- Ru(0001)-p(2×2)-O (θ = 1/4, hcp sites), O atom (in a molecule with no bond to the surface; bonded to C and Si) of intact adsorbed SiMe3(OEt), θ = 0.99 nm⁻²: PBEsol ΔSCF on r2SCAN+rVV10 geometries (remark: its lab check passed, but had no case like this) EB(O 1s) (EF = 0, calibrated to one experimental line) 531.76 eV
- adsorbate-free Cu(100), band of the symmetric C-H stretch of CH3 bonded to Si (3 modes per cell) at the reacting site after the step SiMe3(NMe2) → SiMe3* + NMe2*, lateral cell size 1.0 nm²: rev-vdW-DF2 (remark: the product may have lower forms) average length of the bonds undergoing the stretching vibration 1.106 angstrom
- zinc oxide, sodium substituting for zinc neighboring sulfur substituting for oxygen (Na_Zn–S_O), most stable configuration of each charge state: DD-r2SCAN (remark: not checked against measurements) (3+/+) CTL above the VBM 1.12 eV, ∂(ε(+3/+1) − E_VBM)/∂P -28 meV/GPa, d(EC − ET)/dp, +3/+1 level 43 meV/GPa
- Si(100)-(2×1), with one H on each dimer atom, reaction Si-H* + Sn(iPr)(NMe2)3 → Si-Sn(iPr)(NMe2)2* + HNMe2 (ligand exchange on a hydrogen-ended surface), 1.18 nm² cell: r2SCAN+rVV10 TS bond length of the new H-N bond 1.35 angstrom, TS bond length of the new Sn-Si bond 4.36 angstrom, TS bond length of the scissile Si-H bond 1.78 angstrom, TS bond length of the scissile Sn-N bond 2.12 angstrom, saddle-point imaginary-mode frequency (lower bound) 889 cm-1
- AlN(0001), with NH2 on three in four of the top Al atoms and NH3 on the rest, after adsorbing 2.0 HF per nm², 1.00 nm² cell: r2SCAN+rVV10 (remark: the polar slab has an unscreened field) mean QTAIM (Bader) atomic charge in the starting surface, surface Al subsequently bonded to 1 added F 2.50 e, post-modification mean Bader charge of surface Al bound to 1 added F 2.53 e, initial mean bond distance to back-bonded N neighbours, intact bonds, for surface Al that takes up 1 added F 1.886 angstrom, mean Al–N back-bond length after modification, intact back bonds of surface Al bonded to 1 added F 1.878 angstrom
- reaction Cu(dmap)2(g) + [Al(N(CH3)2)3]2(g) + 3 H2(g) → CuAl2(s) + Hdmap(g) + CH3N(CH3)CH2C(CH3)O(g) + 6 HN(CH3)2(g), Hdmap: 1-dimethylamino-2-propanol, dmap: 1-dimethylamino-2-propoxide: RPBE//rev-vdW-DF2 (remark: this method missed its lab check, putting depositions too far uphill) reaction energy (electronic) -0.46 eV, ΔG_rxn (200 °C, each gas at 1 bar) -3.36 eV, ΔG_rxn (300 °C, each gas at 1 bar) -4.04 eV, ΔG_rxn (400 °C, each gas at 1 bar) -4.70 eV
- CuCl(110), reaction Cu* + PMe3(g) → Cu(PMe3)* at a top Cu atom (originally bonded to 3 Cl), 1.60 nm² cell: HSE06-D3(BJ)//r2SCAN+rVV10 (remark: not checked against measurements; the whole slab distorted, so it may not be the real surface) reaction energy of ligand uptake -1.58 eV
- gaseous Si(NiPr2), name: (diisopropylamido)silicon: G0W0@ωB97X-D3(BJ)//ωB97X-D3(BJ) (remark: not checked against measurements) electron binding energy of occupied level 19, numbered downward from the highest with degenerate levels taken together 25.1 eV, electron binding energy of occupied level 20, numbered downward from the highest with degenerate levels taken together 28.0 eV
- zinc-blende BP (F-43m), interstitial C, neutral: r2SCAN + T-matrix and Boltzmann transport (remark: this method missed its lab check; rough, as it's largely extrapolated to long waves) phonon heat conductivity for 1 × 10²¹ defects per cubic centimeter at 300 K 42.8 W/(m K)
- a-In–Ga–Zn–O with cation ratio In:Ga:Zn = 3:2:1, O atom (bonded to 4 In; to 3 In without the defect; 3.80 Å from the defect) at interstitial H (charge +1; as a hydroxyl; nearest metals In at 2.6 Å, In at 2.7 Å, In at 2.7 Å, Ga at 2.8 Å and In at 3.0 Å): r2SCAN meta-GGA (remark: not checked against measurements; a learned potential made the glass; without the cell's charged background, about 0.2 eV higher per unit of positive charge; with the core hole its sign may differ) initial-state O 1s core-level shift (CLS) from the mean O binding energy in the defect-free film -0.22 eV, O 1s binding energy shift in the initial-state approximation, relative to the same atom without the defect 0.34 eV
- α-cristobalite SiO2(101) with 4.9 single silanols per nm², reaction O-GeCl3* + H2O → O-GeCl2(OH)* + HCl (co-reactant's ligand exchange; following O-H* + GeCl4 → O-GeCl3* + HCl; the grafted Ge is bonded to one O of the surface), 1.63 nm² cell: HSE06-D3(BJ)//r2SCAN+rVV10 theoretical thin-slab Eg including surface states prior to reaction 6.45 eV, vacuum-referenced highest occupied level of the unreacted slab -9.11 eV, lowest unoccupied energy level of the starting slab with respect to vacuum -2.66 eV, theoretical E_LUMO − E_HOMO of the thin slab in the TS configuration (surface states counted) 5.53 eV, theoretical E_LUMO − E_HOMO of the thin slab after the step (surface states counted, any volatile product removed) 6.83 eV, vacuum-referenced highest occupied level of the reacted slab once any volatile product has desorbed -9.08 eV
- reaction Ni(CH2CHCH2)(Cp)* → Ni(CH2CCH2)(Cp)* + H* on Si-terminated NiSi2(111) precovered with 5.2 CH2CHCH2 per nm², simulation cell of 1.15 nm² in the surface plane: r2SCAN+rVV10//rev-vdW-DF2 (remark: the same calculation in rev-vdW-DF2 missed its lab check on clean surfaces' barriers; the layer has a lower arrangement that the search missed; the surface itself rearranges; counts from the reactant's rearranged layer; the top may be too high, as its layer is in a higher form than the reactant's; the search may have missed a lower arrangement of the layer; it binds differently on the clean surface; the clean surface's value is doubtful) change in transition-state energy from the clean surface, with both energies relative to the gas 2.68 eV
- bare (001) surface of monoclinic HfO2, C atom (in CH3; bonded to 3 H, and to 2 Hf of the surface) of reacted AlMe2(OiPr) (split into C4H10AlO (on Hf and O) and CH3 (on Hf)), θ = 0.95 nm⁻²: r2SCAN ΔSCF on r2SCAN+rVV10 geometries (remark: its lab check passed, but had no case like this; the surface is metastable, as it has a lower form; other products may be lower) C 1s binding energy (referenced to the vacuum level of the adsorbate-free surface, calibrated to one measured line) 288.71 eV
- CH3CH2I* → CH3CHI* + H* on Mo(110) already carrying 10.7 × 10¹⁴ F adatoms/cm², simulation cell of 1.12 nm² in the surface plane: harmonic transition-state theory on optB88-vdW//rev-vdW-DF2 (remark: the same calculation in rev-vdW-DF2 missed its lab check on clean surfaces' barriers; the layer rearranges into a higher form than its reference, and a lower one may exist; an adsorbed state may be short-lived; the layer has a lower arrangement that the search missed) log₁₀(k_−1/s⁻¹), reverse step, per site with θ = 1 for each reacting adsorbate, T = 300 °C 3.8
- a-V3Si, melt-quenched, FM initial guess, ions held fixed: LDA + Kubo-Greenwood on PBEsol geometries (remark: the same calculation in PBEsol missed its lab check on glasses; a learned potential made the glass) spin-up residual resistivity, up being parallel to the initial moments 300 micro-ohm cm, ρ0↓ with ↓ antiparallel to the starting moments 300 micro-ohm cm
- amorphous gallium-zinc oxide (1:5 Ga:Zn), O atom (bonded to 4 Zn; to 5 Zn without the defect; 3.28 Å from the defect) at interstitial H (charge -1; as a hydroxyl; nearest metals Zn at 2.4 Å, Zn at 2.5 Å, Zn at 2.6 Å, Zn at 2.6 Å and Zn at 2.8 Å): LAK on r2SCAN geometries (remark: such values missed their lab check; a learned potential made the glass; it may ionize in a larger cell; metals trap two of the electrons, and in HSE06 such forms are almost never as stable as charge +1; includes a lasting rearrangement of the glass) ¹⁷O C_Q -2.23 MHz
- alpha-aluminum oxide, lanthanum substituting for aluminum neighboring a vacant oxygen site (La_Al–Va_O), M_tot = 1 μ_B at q = +1, M_tot = 0 μ_B at q = 0: DD-r2SCAN (remark: such values missed their lab check) energy released on relaxing charge state +1 from the equilibrium geometry of charge state 0 to its own 1.49 eV, S (q = +1, from the q = 0 geometry) 27, effective phonon energy ħΩ in charge state +1, along the +1/0 configuration coordinate 48 meV, energy released on relaxing charge state 0 from the equilibrium geometry of charge state +1 to its own 1.45 eV, S (q = 0, from the q = +1 geometry) 25, effective phonon energy ħΩ in charge state 0, along the +1/0 configuration coordinate 48 meV
- β-Si3N4(0001) slab covered with 6.0 F/nm² and 6.0 NH/nm², etch step (*N)2(*NH)SiF + CF4(g) → (*N)2SiF2 + *NH(CF3) (CF4 breaking the Si-N back bond (to *NH)), periodic slab with a lateral area of 1.50 nm²: transition-state theory on HSE06-D3(BJ)//r2SCAN+rVV10 (remark: r2SCAN+rVV10 missed its lab check on barriers; a structure isn't fully relaxed) log base 10 of the number of barrier crossings per second per open site from the gas at 25 °C and 1 Torr -80.1, log base 10 of the number of barrier crossings per second per open site from the gas at 250 °C and 1 Torr -45.0, log base 10 of the number of barrier crossings per second per open site from the gas at 600 °C and 1 Torr -26.2, log10(k/s⁻¹) for barrier crossing from the adsorbed state at 25 °C -72.2, log10(k/s⁻¹) for barrier crossing from the adsorbed state at 250 °C -36.4
- a-In–Ga–Zn–O with cation ratio In:Ga:Zn = 1:3:6, O atom (of a hydroxyl; neighbours Ga at 1.86 Å (which has 4 O), Zn at 1.97 Å (4 O); H at 1.018 Å; 1.02 Å from the defect) at interstitial H (charge +1; as a hydroxyl; nearest metals Ga at 2.2 Å, Zn at 2.3 Å, Zn at 2.3 Å, Zn at 2.7 Å and Zn at 2.8 Å), broadening width 1 eV, energies corrected to reproduce the experimental peak in ZnO: LAK with a full core hole on r2SCAN geometries (remark: such values missed their lab check; a learned potential made the glass; includes a lasting rearrangement of the glass) X-ray absorption onset E_onset at the O K edge (0.25 Mb criterion) 533.77 eV, absorption-weighted mean photon energy ⟨E⟩ at the O K edge from 528 to 548 eV 539.74 eV, O K-edge absorption peak energy (single peak) 539.2 eV
- 4H-silicon carbide, carbon on the silicon site neighboring a vacant silicon site (C_Si–Va_Si), on a hexagonal Si lattice site and a quasi-cubic Si lattice site, respectively, total spin moment 3 μB in the -1 charge state and 2 μB in the -2 charge state: HISS (remark: the spin is unsure; such values missed their lab check) energy released on relaxing charge state -1 from the equilibrium geometry of charge state -2 to its own 0.38 eV, S (q = -1, from the q = -2 geometry) 5.3, effective phonon energy ħΩ in charge state -1, along the -1/-2 configuration coordinate 64 meV, energy released on relaxing charge state -2 from the equilibrium geometry of charge state -1 to its own 0.40 eV, S (q = -2, from the q = -1 geometry) 5.2, effective phonon energy ħΩ in charge state -2, along the -1/-2 configuration coordinate 71 meV
- indium phosphide, beryllium substituting for indium neighboring phosphorus on the indium site (Be_In–P_In), charge +1, Cs symmetry, local vibrational mode: the 7th highest of 14 found about its light atoms, mostly of atoms other than the defect's Be and P, in a phonon gap: r2SCAN meta-GGA (remark: further local modes may be missing; the cell may be too small) proportion of the vibrational mode's kinetic energy localised on the phosphorus neighbour with the greater share among the 2 at 2.27 Å from the defect's phosphorus 0.34, fractional contribution to the mode kinetic energy from the lesser contributor of 2 phosphorus atoms 2.27 Å from the defect's phosphorus 0.32, fraction of the mode's kinetic energy on one P atom 2.28 Å from the defect P atom 0.22
- ditantalum nitride (P-31m), vacancy-mediated migration of calcium, Ta sublattice, paired with V_Ta, rich limits at the elemental references or the onset of spontaneous vacancy formation, other compounds not considered: PBEsol on r2SCAN geometries (remark: the same calculation in r2SCAN missed its lab check; diffusion in real samples may be far faster) Q with thermal equilibrium vacancies (Ta-rich limit) 6.44 eV, Q with thermal equilibrium vacancies (N-rich limit) 4.86 eV
- hexagonal lanthana, hydrogen at an interstitial site neighboring an oxygen self-interstitial (H_i–O_i), defect charge -1, 6-fold O site, point group C2h: PBEsol at r2SCAN's lattice (remark: the structure may be metastable in r2SCAN) mean bond length d_H–O from the defect H to its 2 nearest O atoms (70-atom host supercell, 1×1×1 k-mesh) 1.172 angstrom, r(H···O) (defect H to nearest acceptor it faces, 70-site cell, 1×1×1 k-mesh) 1.172 angstrom, shortest defect bond length d_O-H from a single-k-point calculation in the 70-site supercell 1.171 angstrom
- sellaite (magnesium fluoride), bromine substituting for fluorine (Br_F): r2SCAN with HSE06 band edges (remark: an unsure finite-size correction; the host's gap may be too narrow) (2+/+) CTL above the VBM 1.70 eV, (2+/+) CTL below the CBM 7.76 eV
- clean c(4×4)β-reconstructed AlAs(001) surface, reaction InCH3(g) → InCH3* (adsorption of a growth species), periodic cell with a 1.28 nm² cross section: HSE06-D3(BJ)//r2SCAN+rVV10 (remark: not checked against measurements; a bond of the slab itself opens) adsorption energy, negative values indicate binding -2.16 eV
- inward diffusion of O at the Ni-terminated δ-Ni2Si(100) surface, axes b < a < c, 1.9 O atoms/nm², from its most stable site on the surface to that up to 2.15 Å deep: RPBE + harmonic transition-state theory on rescaled rev-vdW-DF2 geometries and vibrations (remark: not checked against measurements) log₁₀[k(200 °C)/s⁻¹] -16.3, log₁₀[k(300 °C)/s⁻¹] -11.2, log₁₀[k(400 °C)/s⁻¹] -7.6
- reaction Rh(C2H4)2(acac)* → Rh(C2H4)2* + acac* on Rh(211) precovered with 7.9 O per nm², 1.78 nm² cell, acac: acetylacetonate: harmonic transition-state theory on RPBE//rev-vdW-DF2 (remark: the barrier may be too high, as the path starts above the reactants' lowest state; the saddle has no imaginary mode on a rigid slab; the layer rearranges into a higher form than its reference, and a lower one may exist; any barrier to entering the layer is left out; DFT didn't follow the whole path; may be too fast, as any rise to the separated fragments isn't counted) log10 of the reactive sticking coefficient at 300 °C, neglecting site blocking by the layer -32.0
- bixbyite In2O3 (Ia-3), Mo on In's site next to a vacancy of In, charge +1, spin 1/2, on the In site with 6 O at a mean 2.18 Å and the In site with 6 O at a mean 2.19 Å, about C1 symmetry, nucleus: In with 6 O at 2.07 to 2.30 Å, 2.3 Å from the atom with the most spin: PBEsol on HSE06 geometries (remark: this charge is never the stable one; the isotropic part lacks core polarization) isotropic part of the ¹¹⁵In hyperfine interaction -137 MHz, axial hyperfine parameter b for indium-115 (with A∥ = a + 2b) -2.16 MHz
- gaseous CoCp(CO)(thf), name: carbonyl(cyclopentadienyl)(tetrahydrofuran)cobalt: binary-encounter-Bethe (BEB) theory on Hartree-Fock orbitals with an ωB97M-V threshold (remark: not checked against measurements; its ionization threshold is unsure; a ground state's spin is unsure) total electron ionization cross section at 50 eV 24.2 Å², total electron ionization cross section at 70 eV 26.5 Å², total electron ionization cross section at 100 eV 26.6 Å², total electron ionization cross section at 200 eV 22.3 Å², total electron ionization cross section at 500 eV 13.7 Å², total electron ionization cross section at 1000 eV 8.48 Å²
- aqueous oxidation of the Si-Si bond of SiH(NH2)2-SiH3 (a cluster model of silicon-rich nitride) by H2O2, 3 additional explicit water molecules, 1 M etchant, stepwise oxidation, alternative to the lowest pathway found: DLPNO-CCSD(T)/CBS//B3LYP-D4 plus ωB97M-V/SMD solvation (remark: this method missed its lab check) maximum Gibbs energy rise from the reactants or any minimum to a later transition state at 25 °C 81.6 kJ/mol
- reactant complex of the gas-phase abstraction Co(acac)2 + OH → Co(CH3C(O)CHC(CH2)O)(acac) + H2O, quintet; acac: acetylacetonate: ωB97X-D3(BJ) C-H bond length (bond that breaks during the reaction) 1.10 angstrom, carbon-hydrogen bond order from Mayer analysis for the bond that the reaction breaks 0.95, r_O–H (bond formed during the reaction) 3.50 angstrom, bond order (Mayer) of the O–H bond formed on going from reactants to products 0.00
- amorphous indium-zinc oxide (2:1 In:Zn), O atom (bonded to 2 In and 2 Zn; 3.33 Å from the defect) at interstitial H (charge +1; as a hydroxyl; nearest metals Zn at 2.4 Å, In at 2.6 Å, In at 2.8 Å, In at 2.8 Å and In at 3.4 Å): r2SCAN meta-GGA (remark: not checked against measurements; a learned potential made the glass; includes a lasting rearrangement of the glass; without the cell's charged background, about 0.2 eV higher per unit of positive charge; with the core hole its sign may differ) initial-state O 1s core-level shift (CLS) from the mean O binding energy in the defect-free film -0.44 eV, O 1s binding energy shift in the initial-state approximation, relative to the same atom without the defect -0.20 eV